Calculated properties

When AgLi5O2S (P4/mmm, No. 123) (+0.75% uniaxial strain along [100]) is calculated with r²SCAN, the directionally averaged hole effective mass (harmonic mean) is 1.157 m_0.
We ran WC on AlS3Y (Imma, No. 74) and found that its directionally averaged hole effective mass (harmonic mean) is 0.598 m_0.
When ordered Mg0.25Cd0.25Zn0.5S (P3m1, No. 156) (-1.5% biaxial strain in the (0001) plane) is calculated with r²SCAN, the directionally averaged hole effective mass (harmonic mean) is 0.599 m_0, the energy difference ΔE with respect to the unstrained lattice is 3.751 meV atom⁻¹ and the average in-plane stress (tensile positive) is -1.873 GPa.
We ran GGA-PBEsol on ordered Ge0.5Si0.5O2 (Cmmm, No. 65) (+0.8% uniaxial strain along [100]) and found that its directionally averaged hole effective mass (harmonic mean) is 1.263 m_0, its energy difference ΔE with respect to the unstrained lattice is 0.706 meV atom⁻¹ and its uniaxial stress (tension positive) is 3.798 GPa.
When AgAsS3Sr (Cc, No. 9) is calculated with PW91 (remark: doubtful), the directionally averaged hole effective mass (harmonic mean) is 2.138 m_0.
We ran GGA-PBEsol on ordered Ge0.125Si0.875 (Amm2, No. 38) (+1% biaxial strain in the (100) plane) and found that its directionally averaged hole effective mass (harmonic mean) is 0.193 m_0.
When YCl3 (P63/m) (at 3 GPa) is calculated with rSCAN (remark: doubtful), the directionally averaged hole effective mass (harmonic mean) is 2.040 m_0.
We ran r²SCAN on CaHf2O6Pb (P4/mmm, No. 123) (remark: doubtful) and found that its directionally averaged hole effective mass (harmonic mean) is 1.907 m_0.
We ran GGA-PBE on orthorhombic Cl2Pb and found that its directionally averaged hole effective mass (harmonic mean) is 2.421 m_0.
We ran mBJ on ordered GaP0.25As0.5Sb0.25 (Pm, No. 6) and found that its directionally averaged hole effective mass (harmonic mean) is 0.164 m_0.
We ran PBE+D3 on H-LaBO3 (P21/m) and found that its directionally averaged hole effective mass (harmonic mean) is 1.429 m_0.
We ran GGA-PBE on ordered Cd2PbS2.5Te0.5 (P3m1, No. 156) and found that its directionally averaged hole effective mass (harmonic mean) is 1.183 m_0.